DFT results

compound, symmetry, system, method, remark, result, experiment
TaNb3Mo2C3, P3m1, -, hybrid DFT (HSE06), -, calculated band gap 0.00 eV, -
tetragonal RhPt2Sn, P4/mmm, [110] axis strained uniaxially by -1.2%, PET-OMat-S (machine-learned potential), -, lowest optical phonon at the zone centre (negative if imaginary) 86.16 cm⁻¹, -
monoclinic Hf2Nb2PdIn, Pm, -, DFT-LDA, -, density of states within about 0.4 eV of the Fermi level 0.831 states/eV per atom, -
rhombohedral ZrTi3S8, R-3m, -, DFT (PBEsol), -, elastic Debye temperature 366.5 K, -
rhombohedral Mg3ZnO4, R-3m, [0001] axis strained uniaxially by -1%, DFT (r2SCAN), -, "energy relative to the unstrained cell 1.032 meV/atom; uniaxial stress, positive in tension -3.326 GPa", -
orthorhombic Ag2Se, Pnma, -, r²SCANh, doubtful, calculated band gap 0.40 eV, "Ag2Se (phase not stated): band gap = 0.15 eV (298 K, direct)"
orthorhombic Sc3In2N5, Immm, -, DFT (PBEsol), -, formation energy -1.17 eV per atom, -
Hg5S3Se2, R3m, -, PET-MAD-S 1.6 (machine-learned potential), -, formation energy -0.23 eV per atom, -